First-principles data

Task: estimate the PBEsol+D3 result for LaAu2AgZn2 in P-3m1.
Answer: electronic density of states near the Fermi level (within about 0.2 eV) 0.470 states/eV per atom

Task: estimate the DFT (PBEsol) result for TiNbCoSi2 in I-4m2 (under 2.5 GPa).
Answer: electronic density of states near the Fermi level (within about 0.2 eV) 0.882 states/eV per atom, spin polarization near the Fermi level 7.72 % and highest spin magnetic moment among all atomic sites 1.035 Bohr magnetons

Q: What does r2SCAN meta-GGA give for PdNi2Al in P4/mmm (-0.5% axial strain in the [001] direction)?
A: The electronic density of states near the Fermi level (within about 0.2 eV) is 0.604 states/eV per atom, the average Fermi velocity is 3.263 10⁵ m/s, the spin polarization near the Fermi level is -64.91 %, the highest spin magnetic moment among all atomic sites is 0.446 Bohr magnetons, the energy difference ΔE with respect to the unstrained lattice is 0.140 meV/atom and the uniaxial stress σ (positive in tension) is -0.758 GPa.

Task: estimate the r2SCAN meta-GGA result for La4Cu3Ge in Pmm2 (under biaxial strain of +0.8% in the (001) plane).
Answer: electronic density of states near the Fermi level (within about 0.2 eV) 1.064 states/eV per atom

Q: What does HSE06 hybrid DFT give for CuZn2Ge in P63/mmc (on the lattice of IrZn2Ge)?
A: The electronic density of states near the Fermi level (within about 0.2 eV) is 0.279 states/eV per atom.

Task: estimate the DFT-LDA result for ordered In1.5Al0.5Se3 in R3 (under biaxial strain of +1.5% in the (0001) plane).
Answer: electronic density of states near the Fermi level (within about 0.2 eV) 0.138 states/eV per atom

Q: What does HSE06 hybrid DFT give for YAuAg in Cmcm?
A: The electronic density of states near the Fermi level (within about 0.2 eV) is 0.488 states/eV per atom.

Q: What does r2SCAN+D3(BJ) give for NbW in Cmmm?
A: The electronic density of states near the Fermi level (within about 0.2 eV) is 0.632 states/eV per atom, the average Fermi velocity is 7.414 10⁵ m/s, the intraband plasma frequency ωp (isotropic average) is 8.178 eV and the orientation-averaged ρλ product is 6.764 10⁻¹⁶ Ω m².